Calculated properties

FeSi-type ruthenium monosilicide (P2_13) was studied in rVV10, where its volume per atom equals 13.5 Å^3/atom.

Ni3CoSi8 (Pm-3m) (-1.5% axial strain in the [110] direction) was studied in HISS, where its theoretical energy gap equals 0.00 eV.

Within PBEsol, ordered MgIn0.5Ga1.5O4 (R-3m) is found to have a formation energy from the elements of -2.12 eV atom⁻¹.

BaZnOTe (Cmcm) was studied in r2SCAN, where its hole effective mass (harmonic mean over directions) equals 0.574 m_0.

SnPb2MgS4 (P2/m) (+2.4% strain along [100], no Poisson relaxation) was studied in r2SCAN (remark: without LO-TO splitting), where its highest optical phonon frequency at Γ equals 244 cm^-1.

ZnSrC2O6 (R-3) (-0.75% (10-10) biaxial strain) was studied in r2SCAN, where its static k value equals 11.8.

palladium ditelluride (P-3m1) (-1.5% axial strain in the [0001] direction) was studied in PBEsol, where its frequency of the lowest Γ-point optical mode (negative values denote imaginary frequencies) equals 79.84 cm^-1.

Ti2HfGeO8 (Imm2) (lattice fixed to that of HfSn2GeO8) was studied in DD-r2SCANH, where its theoretical minimum direct energy gap equals 3.258 eV.

Cd3Be3SeTe5 (P3m1) was studied in PBEsol, where its formation energy from the elements equals -0.29 eV atom⁻¹.

PbRb2As2 (Ibam) was studied in optB88-vdW, where its formation energy from the elements equals -0.34 eV atom⁻¹.

Within PBEsol, CaH4O2Br2 (C2/m) is found to have a static k value of 4.5.

Within PET-OMat-S (machine-learned potential), Nb4WTa (Cmmm) is found to have a Hill shear modulus of 20.50 GPa, a Young's modulus (Voigt–Reuss–Hill average) of 59.35 GPa, a VRH Poisson's ratio of 0.447, a vL (polycrystal) of 4.344 km s⁻¹, a transverse acoustic velocity vT in polycrystalline form of 1.340 km s⁻¹ and a ΘD (elastic) of 173.9 K.

Cu2InNi (I-4m2) was studied in r2SCAN (remark: without LO-TO splitting), where its highest optical phonon frequency at Γ equals 229 cm^-1.

Within MACE-MPA-0+D3(BJ) (machine-learned potential), NaCsPH (P3m1) (at a pressure of 3 GPa) is found to have a volume per atom of 22.2 Å^3/atom.

Ni2NbTi3 (P4/mmm) was studied in PET-OMat-S (machine-learned potential), where its formation energy from the elements equals -0.23 eV atom⁻¹.

Within M08-HX, ordered Cd0.2Zn0.8Se0.8Te0.2 (R3m) is found to have a theoretical minimum direct energy gap of 3.191 eV.

Within r2SCAN, ordered Ga0.8Al0.2P0.2As0.8 (R3m) (-0.75% (0001) biaxial strain) is found to have a frequency of the lowest Γ-point optical mode (negative values denote imaginary frequencies) of 48.35 cm^-1.

Within r2SCAN+D3(BJ), ThAg2Rb2O4 (C2/m) is found to have a static k value of 9.9.

Within PBEsol, FeCo4Ge3 (P4/mmm) (remark: doubtful) is found to have a mass per unit volume of 9.045 g cm⁻³.

BaSnF6 (Cmme) was studied in r2SCAN+D3(BJ), where its volume per atom equals 14.5 Å^3/atom.

Within r2SCAN+D3(BJ), CdNa2SiSe4 (I-4) is found to have a static k value of 8.7.

IrZn2Ti (P4/mmm) was studied in PBEsol, where its volume per atom equals 14.1 Å^3/atom.

Ga5InPSb5 (Pmm2) was studied in PBEsol, where its B0 equals 53 GPa.

Within r2SCAN, Ag2ScSr (P4/mmm) is found to have a formation energy from the elements of -0.22 eV atom⁻¹.

Mn2SrH6 (P6/mmm) was studied in HSE06, where its volume per atom equals 10.6 Å^3/atom.

Within SevenNet-0 (machine-learned potential), PbMnF6 (R-3) (remark: without LO-TO splitting) is found to have a highest optical phonon frequency at Γ of 486 cm^-1.

Within r2SCAN, dreyerite (BVO) (+0.8% (001) biaxial strain) is found to have a frequency of the lowest Γ-point optical mode (negative values denote imaginary frequencies) of 63.70 cm^-1, a one-third of the trace of the high-frequency dielectric tensor of 5.273, a zero-frequency electronic refractive index (directional average) of 2.296 and a birefringence Δn (ne − no) of 0.325. Experimentally, unstrained BiVO4 (phase not stated) has a refractive index of 2.45 (at 670 nm, mean index).

Mg2SnGeN4 (I-4) was studied in PET-MAD-S 1.6 (machine-learned potential) (remark: without LO-TO splitting), where its highest optical phonon frequency at Γ equals 703 cm^-1.

Within r2SCAN, In4N2PAs (Pm) is found to have a frequency of the lowest Γ-point optical mode (negative values denote imaginary frequencies) of 43.33 cm^-1.

MgNa2GeTe4 (I-42m) was studied in PET-OMAD-S (machine-learned potential), where its formation energy from the elements equals -0.58 eV atom⁻¹.

Mo6SiAs (Pm-3) was studied in HSE06, where its volume per atom equals 14.5 Å^3/atom.

Au4Rh4Pt (I4/mmm) was studied in PBEsol, where its volume per atom equals 15.3 Å^3/atom.